Calculated properties

| Compound | Case | Functional | Remark | Result |
|---|---|---|---|---|
| hydroxyl-covered monoclinic HfO$_2$(-111) with OH densities of 2.3 nm⁻² (terminal) and 2.3 nm⁻² (bridging) | surface Hf atom (bonded to 6 O and H; 1.9 Å below the adsorbate-free surface's top heavy atom) beside intact adsorbed B2H6, coverage 0.76 per nm² | r²SCAN+rVV10 | at best metastable, as a reacted form is lower | shortest Hf-O bond distance 2.00 Å; longest Hf–O bond length 2.24 Å; internuclear distance of the hafnium-hydrogen bond 2.35 Å |
| α-cristobalite SiO2(101) with 4.9 single silanols per nm² | Hf atom (in C6H20HfN3O3Zr; bonded to 3 O, and to 2 O of the surface) of the adsorbed product of the step Hf-O-H* + Zr(NMe2)4 → Hf-O-Zr(NMe2)3* + HNMe2 (earlier: HfCl4 binds at O-H and loses Cl as HCl, then H2O replaces the grafted group's Cl with OH, releasing HCl (three times)), coverage 0.61 per nm² | r²SCAN+rVV10 | the product may have lower forms | shortest Hf-O bond distance 1.92 Å; longest Hf–O bond length 2.02 Å; distance from Hf to the nearest surface O atom 1.96 Å; maximum Hf–O bond distance to the substrate 2.30 Å; vertical offset Δz from the highest non-H atom of the pre-adsorption surface 1.2 Å |